DFT results

Q: What does PBE+D3(BJ) give for SnCuO2 [P4mm, tetragonal]?
A: The density of states within about 0.2 eV of the Fermi level is 0.434 states/eV per atom and the mean Fermi velocity is 3.305 10⁵ m/s.

Q: What does GGA-PBE give for the (001) surface of orthorhombic CrB (8.7-Å-thick slab) (remark: doubtful)?
A: The density of states within about 0.2 eV of the Fermi level is 0.965 states/eV per atom.